We ran CCSD(T)//ωB97X-D3(BJ) on the homogeneous gas-phase protolytic reaction between WO(OH)₂Cl₂ and H₂O producing WO(OH)₃Cl and HCl (remark: the same calculation in ωB97M-V missed its lab check on transition metals' reaction enthalpies) and found that its ΔH_r(T = 298 K) is 10.4 kJ mol⁻¹.
When an iron–magnesium defect pair (Fe_Ga–Mg_Ga) in β-gallium oxide [C2/m] (charge 0, spin 2, on the Ga site with 6 O at a mean 2.00 Å and the Ga site with 6 O at a mean 2.00 Å, about C1 symmetry, nucleus: O with 2 Ga at 1.87 to 1.99 Å and 1 Fe at 1.89 Å, 1.89 Å from the atom with the most spin) is calculated with r2SCAN on HSE06 geometries, the ¹⁷O quadrupole coupling constant is 5.01 MHz and the atomic spin population (Voronoi partitioning) is 0.077 electrons.
When the aqueous cleavage of the Zr-O bond of Zr(OH)3-OZr(OH)3 (a cluster model of ZrO2) by HF (2 further explicit waters, etchant at 1 mol/L, a path on which the metal first binds the new group) is calculated with PBE0-D3(BJ)/SMD//B3LYP-D4 (remark: this method missed its lab check; the change with temperature is unreliable; the metal has fewer neighbors than in many solids, so may react far more easily than its film; the metal may hold too few waters; ωB97M-V's barriers on metals are below measured ones; forms with a further bridge, which can be much lower, were left out), the log10 of the per-bond transition state theory rate in s⁻¹ at 80 °C in 1 M etchant is 5.4.
When the encounter complex of PtF₆ and (CH₃)₃CNH₂ in the gas-phase protolysis yielding Pt((CH₃)₃CNH)F₅ and HF (triplet spin state) is calculated with ωB97X-D3(BJ), the H–F distance (bond formed in the reaction) is 1.55 Å and the Mayer bond index of the H-F bond that the reaction creates is 0.15.
We ran PBEsol ΔSCF on r2SCAN+rVV10 geometries on a surface Cl atom (bonded to Al of the adsorbate; 3.0 Å above the adsorbate-free surface's top heavy atom) beside reacted AlMe2(OiPr) (split into C4H10AlClO (with Cl from the slab, with no bond to the surface) and CH3 (on Si)) on fully Cl-covered Si(111) (one terminal Cl per top Si) (adsorbate coverage of 0.87 per nm²) (remark: its lab check passed, but had no case like this; other products may be lower) and found that its Cl 2p3/2 BE (vs. E_vac of the adsorbate-free surface, one-point calibration to experiment) is 204.42 eV.
When a Ga dangling bond (backed by two As and one O) with Ge in place of the Ga near the interface of Al2O3 on cation-terminated In0.5Ga0.5As(001) (0.3 Å into the In0.5Ga0.5As from interface 2, the lower cation-terminated (001) face of In0.5Ga0.5As against Al2O3) is calculated with HSE06 (remark: one site in one model; a hybrid's energy for a metal is a doubtful reference; not checked against measurements), the passivation reaction energy (negative if exothermic) exchanging atoms with Ge and α-Ga (Fermi level at mid-gap of In0.5Ga0.5As) is 0.97 eV.
When gaseous ZnEt(iBu) (name: ethyl(isobutyl)zinc) is calculated with binary-encounter-Bethe (BEB) theory on G0W0 levels//ωB97X-D3(BJ) (remark: not checked against measurements), the σ_ion (total, electron impact, 10 eV) is 0.227 Å², the σ_ion (total, electron impact, 12 eV) is 0.800 Å², the σ_ion (total, electron impact, 15 eV) is 3.03 Å², the σ_ion (total, electron impact, 20 eV) is 7.67 Å², the σ_ion (total, electron impact, 30 eV) is 14.4 Å² and the σ_ion (total, electron impact, 50 eV) is 19.8 Å².
When an F atom (bonded to Xe) of intact adsorbed XeF2 on clean monoclinic HfO₂(-111) slab (adsorbate coverage of 0.76 per nm²) is calculated with r2SCAN on r2SCAN+rVV10 geometries (remark: at best metastable, as a reacted form is lower; less sure, as electrons probably drifted into a level that the hole pulls down), the Bader charge on core-ionised F, counting the hole's positive charge is 0.04 e and the increase in the adsorbate's Bader electron population with the core hole (an overestimate of the charge transfer) is 0.55.
We ran r²SCAN on Cl on O's site in amorphous In-Ga-Zn oxide (In:Ga:Zn = 3:2:1) (charge +1, as a chloride ion, with Cl bonded to Zn at 2.26 Å, Ga at 2.55 Å, In at 2.63 Å) (remark: a learned potential made the glass; a lower form exists; it settled at another place or with other bonds) and found that its highest defect-mode frequency in the harmonic, fixed-host approximation is 293 cm^-1 and its Bader partial charge on that chlorine is -0.66 e.
When an aluminum–manganese defect pair (Al_Ga–Mn_Ga) in wurtzite gallium nitride [P6₃mc] (charge +1, spin 3/2, about C1 symmetry, nucleus: Mn with 4 N at 1.87 to 1.93 Å, part of the defect and with the most spin) is calculated with HSE06 (remark: not checked against measurements; the sign means little, as η is near 1), the manganese-55 quadrupolar coupling constant is 71.5 MHz and the EFG asymmetry parameter η is 0.98.
When interstitial N in the subsurface of ferromagnetic Co(0001) (nitrogen overlayer of 10.5 atoms/nm² (5 per cell), most loosely bound atom at its most stable interstitial site 2.15–4.3 Å deep, others left adsorbed) is calculated with BEEF-vdW on rescaled rev-vdW-DF2 geometries (remark: the same calculation in rev-vdW-DF2 missed its lab check on pure metals), the energy difference ΔE with respect to N at the surface adsorption site is -0.03 eV.
When HCOOH* dissociation to HCO* + OH* on Ru(10-15) with 1.2 chd/nm² preadsorbed (1.69 nm² cell, chd: 1,3-cyclohexadiene) is calculated with rev-vdW-DF2 (remark: this method missed its lab check on clean surfaces' barriers; any barrier to entering the layer is left out), the apparent activation barrier, referenced to the gas-phase reactant is -0.69 eV.